Computed values

Q: What does DFT-PBEsol give for the (010) surface of triclinic Ag2Au4Pd5 in No. 2 (4.8 Å thick film)?
A: The surface energy is 1.59 J m⁻².

Q: What does DFT-PBEsol give for the (11-20) surface of rhombohedral In3Se in No. 166 (7.8 Å thick film)?
A: The surface energy is 0.40 J m⁻².